Simulation summary

Q: What does r2SCAN ΔSCF on r2SCAN+rVV10 geometries give for a C atom (bonded to O and Co, and to O of the surface) of intact adsorbed CoCp(CO)2 on clean (1̄11) face of HfO₂ in the monoclinic phase (coverage 0.76 × 10¹⁴ cm⁻²) (remark: its lab check passed, but had no case like this; less sure, as electrons probably drifted into a level that the hole pulls down)?
A: The C 1s BE (vs. E_vac of the adsorbate-free surface, one-point calibration to experiment) is 292.12 eV.

Task: estimate the PBEsol ΔSCF on r2SCAN+rVV10 geometries result for a C atom (bonded to 3 H and O; C-O 1.44 Å; one of 2 alike) of intact adsorbed SiPh(OMe)3 on dried a-SiO₂ with strained, exposed Si atoms and 1.4 free OH groups per nm² (coverage 0.69 × 10¹⁴ cm⁻²) (remark: its lab check passed, but had no case like this; one small patch, and a learned potential made the glass; the surface is metastable, as it has a lower form; at best metastable, as a reacted form is lower).
Answer: C 1s BE (vs. E_vac of the adsorbate-free surface, one-point calibration to experiment) 292.18 eV